Simulation summary

Compound & Symmetry & Case & Functional & Remark & Result \\
\hline
ZrV2B6 & P6/mmm, No. 191 & - & PBEsol & without LO-TO splitting & maximum zone-center phonon frequency (no LO-TO splitting) 992 cm⁻¹ \\
B2 AuMg & - & +2.25% biaxial strain parallel to (001) & SOGGA & - & density of states within about 0.2 eV of the Fermi energy 0.280 states/eV per atom; Fermi-surface average of v_F 13.40 10⁵ m/s; E_strain 2.848 meV atom⁻¹; ⟨σ_∥⟩ (tension positive) 1.549 GPa \\
LiCu2BiS4 & I-42m & -0.75% biaxial strain in the (001) plane & r2SCAN+SOC & - & density of states within about 0.2 eV of the Fermi energy 0.425 states/eV per atom; E_strain 0.511 meV atom⁻¹; ⟨σ_∥⟩ (tension positive) -0.407 GPa \\
K2Cd2SnTe4 & C2/m, No. 12 & - & mTASK & doubtful & direction-averaged hole mass m_h (harmonic mean) 0.666 mₑ \\
CaAuPdGe2 & I-4m2, No. 119 & - & HSE06 & - & volume 19.7 Å^3/atom \\
BaNiSn2Ge & I4mm, No. 107 & with the lattice vectors of SrNiSn2Ge & PBEsol & - & density of states within about 0.2 eV of the Fermi energy 0.328 states/eV per atom; direction-averaged ω_p 4.089 eV; ab-plane unscreened plasma frequency 4.301 eV; Drude plasma energy ħω_p along the c axis 3.627 eV; mean ρ_0 × λ over crystal directions 19.36 10⁻¹⁶ Ω m²; ρλ perpendicular to the c-axis 17.88 10⁻¹⁶ Ω m² \\
LiLuSTe & P3m1, No. 156 & - & MACE-MPA-0 (machine-learned potential) & - & formation enthalpy -1.55 eV per atom \\
Ti2PtCuAl4 & Amm2, No. 38 & - & PBEsol & - & density of states within about 0.2 eV of the Fermi energy 0.761 states/eV per atom; Hill-averaged shear modulus G_H 53.15 GPa; Hill-averaged Young's modulus 140.9 GPa; ν (Hill average) 0.325; longitudinal wave velocity of the polycrystalline aggregate 5.723 km s⁻¹; aggregate shear-wave velocity V_S 2.913 km s⁻¹ \\